cubic Cr3Ge in Fm-3m (-1% (111) biaxial strain) was studied in LDA (remark: doubtful), where its volume per atom equals 11.3 Å3/atom.